Simulation summary

Task: estimate the r2SCAN+rVV10 result for LaSeF [Pnma, no. 62].
Answer: closest La–F contact distance 2.44 Å and closest La–Se contact distance 2.98 Å

Q: What does r2SCAN+rVV10 give for ZnHfCl₆ [P3̄1c, no. 163]?
A: The closest Hf–Cl contact distance is 2.45 Å and the closest Zn–Cl contact distance is 2.46 Å.

Task: estimate the r2SCAN meta-GGA result for Dy6Zn23 [Fm-3m].
Answer: NN Zn–Zn separation 2.56 Å and closest Dy–Zn contact distance 3.04 Å

Task: estimate the r2SCAN meta-GGA result for La6ON5 [C2/m].
Answer: closest La–N contact distance 2.59 Å and closest La–O contact distance 2.66 Å

Task: estimate the r2SCAN meta-GGA result for Ti₈CoSb₂ [C2/m, no. 12].
Answer: closest Ti–Co contact distance 2.43 Å, NN Ti–Ti separation 2.56 Å and closest Ti–Sb contact distance 2.80 Å

Q: What does r2SCAN+rVV10 give for RuSe₂ [C2/m, no. 12]?
A: The closest Ru–Se contact distance is 2.37 Å.

Q: What does r2SCAN meta-GGA give for Ga₆AlSn [P4/mmm, no. 123]?
A: The closest Ga–Al contact distance is 2.82 Å, the NN Ga–Ga separation is 2.82 Å and the closest Ga–Sn contact distance is 2.82 Å.

Q: What does r2SCAN+rVV10 give for Ba₆AgP₂ [P3̄1m, no. 162]?
A: The closest Ba–P contact distance is 3.17 Å and the closest Ba–Ag contact distance is 3.47 Å.

Task: estimate the r2SCAN meta-GGA result for Ag6AuS4 [Cm].
Answer: closest Au–S contact distance 2.34 Å and closest Ag–S contact distance 2.38 Å

Task: estimate the r2SCAN+rVV10 result for Sr₂CaAl₂As₄ [C2/m, no. 12].
Answer: closest Al–As contact distance 2.38 Å, closest Ca–As contact distance 2.94 Å and closest Sr–As contact distance 3.19 Å

Task: estimate the r2SCAN meta-GGA result for Ti₂Mn₅FeB₂ [P4/mbm, no. 127].
Answer: closest Mn–B contact distance 2.16 Å, closest Mn–Fe contact distance 2.49 Å and closest Ti–B contact distance 2.54 Å

Q: What does r2SCAN meta-GGA give for CaY2Pd [P4/mmm]?
A: The closest Y–Pd contact distance is 3.01 Å and the NN Ca–Ca separation is 3.55 Å.

Q: What does r2SCAN meta-GGA give for Y4CuIn3 [P4/mmm]?
A: The closest Y–Cu contact distance is 3.01 Å and the closest Y–In contact distance is 3.27 Å.

Task: estimate the r2SCAN+U result for Tl₄Mg₃MnF₁₂ [Im3̄m, no. 229].
Answer: closest Mg–F contact distance 1.99 Å, closest Mn–F contact distance 2.13 Å and closest Tl–F contact distance 2.91 Å

Q: What does r2SCAN+rVV10 give for Cs2VTe2Se [C2/m]?
A: The closest V–Se contact distance is 2.36 Å, the closest V–Te contact distance is 2.50 Å, the closest Cs–Se contact distance is 3.71 Å and the closest Cs–Te contact distance is 3.76 Å.

Q: What does r2SCAN meta-GGA give for Ti₃RhIrIn₃ [P6̄, no. 174]?
A: The closest Ti–Ir contact distance is 2.66 Å, the closest Ti–Rh contact distance is 2.68 Å and the closest Rh–In contact distance is 2.85 Å.